Calculated properties

When Ba3H2As4O14 in C2/c is calculated with r²SCAN, the E_above_hull is 9 meV/atom, the crystal binding energy relative to isolated atoms is 4.67 eV per atom and the crystallographic density D_x is 4.48 g/cm³.
We ran r2SCAN+rVV10 on Au2Ba5N2 in C2/m and found that its average interband dielectric loss factor ε″ over the 800–2500 nm band is 11.
We ran r²SCAN on Al5La4Ni2 in P2/m and found that its electronic density of states at the Fermi level N(E_F) is 0.71 per eV per atom.
We ran r²SCAN on Cu6Ga in R-3 and found that its E_form is 0.00 eV per atom.
When MgPSn in C2/m is calculated with r2SCAN+rVV10, the electronic density of states at the Fermi level N(E_F) is 0.002 per eV per atom.
When Hf2N2Ti in C2/m is calculated with r²SCAN, the elastic stiffness C44 is 119 GPa, the elastic stiffness C55 is 141 GPa, the elastic stiffness C66 is 124 GPa, the elastic stiffness C15 is 3.7 GPa, the elastic stiffness C25 is 17.0 GPa and the elastic stiffness C35 is -21.7 GPa.
When La4Pd3Sn in Pmm2 is calculated with r²SCAN, the unscreened Drude plasma energy is 2.84 eV, the minimum unscreened plasma energy over polarizations is 1.59 eV, the lowest-energy plasmon is 11.17 eV, the −Re(ε)/Im(ε) at a wavelength of 633 nm is 0.09, the solar absorptance of an opaque sample is 46 % and the T_lum (film thickness 10 nm) is 31 %.
We ran r²SCAN on AlAsTe in P2_13 and found that its electron band mass is 0.30 m₀.
We ran r²SCAN on Ba2MgNbO6 in Fm-3m and found that its L* is 35, its color coordinate a* is -4, its b* is -6 and its chroma in the CIE L*a*b* colour space is 7.
When InN4TaZn2 in Pmn2_1 is calculated with r²SCAN, the E_above_hull is 0.0 meV/atom, the crystal binding energy relative to isolated atoms is 4.61 eV per atom, the crystallographic density D_x is 7.56 g/cm³ and the formation energy per atom including spin-orbit coupling is -0.550 eV per atom.
We ran r²SCAN on Eu2Na2O10Ti3 in I4/mmm and found that its real permittivity ε′ at 633 nm is 3.7 and its imaginary part of the dielectric constant at a wavelength of 633 nm is 0.75.
We ran r2SCAN+rVV10 on La3ScTe4 in Cmmm and found that its G-modulus is 24.0 GPa, its elastic modulus is 63.7 GPa, its Poisson ratio (ν) is 0.33, its crystallographic density D_x is 6.38 g/cm³, its inverse volume compressibility is 61.8 GPa and its Ranganathan–Ostoja-Starzewski anisotropy index is 6.7.